DFT results

DFT-LDA predicts that cubic perovskite strontium hafnium oxide has a min. optical phonon freq. at Γ (imag. as negative) of -61.58 cm^-1, an average electronic part of the relative permittivity of 4.377, a direction-averaged n(0) of 2.092 and a n_e − n_o of 0.000.

SevenNet-0 (machine-learned potential) predicts that rutile-type iron difluoride (+1% uniaxial strain along [001]) has a min. optical phonon freq. at Γ (imag. as negative) of 81.70 cm^-1.

rSCAN predicts that SiGe [Pmma] (-1% biaxial strain in the (010) plane) has a min. optical phonon freq. at Γ (imag. as negative) of 106.2 cm^-1.

PET-OMat-S (machine-learned potential) gives CaMgH4 [P2_1/m, monoclinic] (-2.25% biaxial strain in the (010) plane) a min. optical phonon freq. at Γ (imag. as negative) of 105.7 cm^-1.